Computed values

a-Si3N4 with an areal density of 4.3 per nm² for NH2 and 4.3 per nm² for NH, reaction [C2F3O2]* + Hf(NMe2)4 → NMe2* + [C2F3O2]Hf(NMe2)3 (Hf(NMe2)4 = tetrakis(dimethylamido)hafnium) at a full inhibitor layer of CF3COOH (bound by CF3COOH + NH2* → C2O2F3* + NH3; 3.4 per nm²), less one molecule per cell,, 1.16 nm² supercell, gas pressure 10 Pa by transition-state theory on HSE06-D3(BJ)//r²SCAN+rVV10 (remark: not checked against measurements; an unconfirmed saddle; its edge-sharing tetrahedra may be unusually reactive; one patch of a glass that a learned potential made; the slab has a lower form; with estimated vibrations) -> log10 of the net rate per site in s⁻¹ at 150 °C, for this reaction in the absence of competing ones -25.3, log10 of the net rate per site in s⁻¹ at 250 °C, for this reaction in the absence of competing ones -21.6, log10 of the net rate per site in s⁻¹ at 350 °C, for this reaction in the absence of competing ones -19.1
a-SiO2 slab with 4.1 surface OH per nm², reaction O-H* + HfCp(NMe2)3 → O-Hf(C5H5)(NMe2)2* + HNMe2 (HfCp(NMe2)3 = (cyclopentadienyl)tris(dimethylamido)hafnium) at a full inhibitor layer of methanesulfonic acid (bound by MeSO3H + OH* → CH3SO3* + H2O; 3.4 per nm²), 1.45 nm² supercell, gas pressure 10 Pa by transition-state theory on ωB97M-V//r²SCAN+rVV10 (remark: not checked against measurements; a spectator ligand has slipped on or left its metal; from a constrained structure, not a true saddle; one patch of a glass that a learned potential made; the slab has a lower form; with estimated vibrations) -> log10 of the net rate per site in s⁻¹ at 150 °C, for this reaction in the absence of competing ones -19.2, log10 of the net rate per site in s⁻¹ at 250 °C, for this reaction in the absence of competing ones -16.5, log10 of the net rate per site in s⁻¹ at 350 °C, for this reaction in the absence of competing ones -14.6
bare Ru(0001) surface, reaction RuO4 → RuO3* + O* at a full inhibitor layer of trichloro(propyl)silane (bound by Si(nPr)Cl3 → SiC3H7Cl* + 2 Cl*; 1.3 per nm²), less one molecule per cell,, 1.57 nm² supercell, gas pressure 10 Pa by transition-state theory on r²SCAN+rVV10 (remark: not checked against measurements; from a constrained structure, not a true saddle; with estimated vibrations) -> log10 of the net rate per site in s⁻¹ at 150 °C, for this reaction in the absence of competing ones 4.3, log10 of the net rate per site in s⁻¹ at 250 °C, for this reaction in the absence of competing ones 4.3, log10 of the net rate per site in s⁻¹ at 350 °C, for this reaction in the absence of competing ones 4.2